Computed values

GeLi3 (space group R-3m, no. 166) was studied in DFT-r2SCAN, where its share of sunlight that a flat surface absorbs equals 54 %, its plasmonic quality −ε1/ε2 at 633 nm equals 0.00, its reflectance at 633 nm equals 43 %, its transmittance of daylight through a film 10 nm thick equals 39 %, its contrast of the reflectance between polarisations at 633 nm equals 10 points and its ratio of the second-greatest to the greatest of the three principal plasma energies equals 1.
PdTe4Y5 (space group R-3m, no. 166) was studied in DFT-r2SCAN, where its share of sunlight that a flat surface absorbs equals 49 %, its plasmonic quality −ε1/ε2 at 633 nm equals 0.12, its reflectance at 633 nm equals 31 %, its transmittance of daylight through a film 10 nm thick equals 70 %, its contrast of the reflectance between polarisations at 633 nm equals 9 points and its ratio of the second-greatest to the greatest of the three principal plasma energies equals 1.
Within DFT-r2SCAN, As3Ca2Pd4 (space group I-4m2, no. 119) is found to have a share of sunlight that a flat surface absorbs of 48 %, a plasmonic quality −ε1/ε2 at 633 nm of 0.19, a reflectance at 633 nm of 50 % and a transmittance of daylight through a film 10 nm thick of 36 %.
Within DFT-r2SCAN, Ti5ZnSb3 (space group P63/mcm) is found to have a share of sunlight that a flat surface absorbs of 46 %, a plasmonic quality −ε1/ε2 at 300 nm of 0.00, a reflectance at 300 nm of 40 %, a transmittance of daylight through a film 10 nm thick of 31 %, a contrast of the reflectance between polarisations at 300 nm of 6 points and a ratio of the second-greatest to the greatest of the three principal plasma energies of 0.93.